First-principles data

compound & symmetry & system & measured & functional & remark & result \\
\hline
GeGaSbSe & - & atomically thin sheet & - & r2SCAN meta-GGA & doubtful & electron affinity 4.1 eV \\
Ti$_4$Nb$_4$Si$_5$Ge$_3$ & Pm, No. 6 & neutral niobium vacancy (next to 4 Ge, 2 Nb, 4 Si and 2 Ti), 32-atom cell & - & BLYP & - & DOS within ~0.4 eV of E$_F$ 0.631 states/eV per atom \\
Cu4In3Sn3Bi2 & Cm & - & - & MACE-MPA-0 (machine-learned potential) & - & volume per atom 24 Å3/atom \\
AgNiS$_2$ & P6$_3$/mmc, No. 194 & (11-20) slab, 8.3 Å film & - & SG4 & - & WF 5.0 eV \\
TiNb$_2$Mo$_4$Al & R-3m, No. 166 & (10-10) slab, 6.5 Å film & - & r2SCAN+SOC & doubtful: it includes the strain energy of another functional's geometry & E$_{surf}$ 2.7 J/m^2 \\
Mn$_2$IrAl & F-43m, No. 216 & (110) slab, 4.1 Å film & - & HSE06 hybrid DFT & - & total magnetic moment per atom 2.3 μ_B/atom \\
Ca$_6$Mg$_5$Al & Immm, No. 71 & - & - & GGA-PBEsol & - & bulk modulus B$_0$ 29 GPa \\
M-carbon (C) & C2/m, No. 12 & neutral vacancy (site 3 of 4), 32-atom cell & undoped C (diamond, Fd-3m): band gap = 5.33 eV (298 K) & PBEsol+D3 & - & computed largest energy gap near the Fermi level 1.720 eV; computed energy gap between occupied and unoccupied states 0.000 eV \\